1. HfTiMo [P3m1]: PBEsol with the coupling to phonons electronic specific heat coefficient γ 10.53 mJ/(mol K²)